At the DD-PBE0 on HSE06 geometries level, Ca_Ga–V_N in wurtzite GaN (charge +1, spin 1/2, about Cs symmetry, nucleus: Ga with 3 N at 1.88 to 1.89 Å, 3.61 Å from the atom with the most spin) shows a quadrupole coupling eQVzz/h of ⁶⁹Ga of 89.8 MHz and a net spin on the atom (in its Voronoi cell) of 0.123 electrons. At the r²SCAN on HSE06 geometries level, Sr_Ga in β-Ga₂O₃ (charge +2, spin 3/2, on the Ga site with 6 O at a mean 2.00 Å, about Cs symmetry, nucleus: Ga with 4 O at 1.83 to 1.92 Å, 4.67 Å from the atom with the most spin, mean of 2 alike) (remark: a lower, rearranged state exists; a state with opposed spins is lower; the ground state is unsure; the sign means little, as η is near 1) shows a quadrupole coupling eQVzz/h of ⁶⁹Ga of 24.4 MHz.